RhH(CO)₂* on Rh(111) by rev-vdW-DF2 => nearest-neighbour distance from adsorbate Rh to surface Rh 2.53 angstrom, d_min(C–Rh), adsorbate C to surface Rh 2.00 angstrom, d_min(H–Rh), adsorbate H to surface Rh 1.75 angstrom, Rh–O bond distance in the adsorbate 2.21 angstrom, longest carbon-oxygen bond length in the adsorbate 1.24 angstrom, Rh–C bond distance in the adsorbate 1.94 angstrom